Computed values

formula  symmetry  case  functional  remark  result
AgNiPt2  -  (11-20)-oriented film, about 8 Å thick, with copper in place of the outermost silver  GGA-PBEsol  -  density of states within about 0.2 eV of the Fermi level 1.389 states/eV per atom; spin polarisation near the Fermi level -50.45 %; largest spin moment on one atom 0.908 μB
AgPt5 (1 1 0)  P4/mmm, no. 123  d_slab = 7.8 Å  MS-PBEl  doubtful  density of states within about 0.2 eV of the Fermi level 1.419 states/eV per atom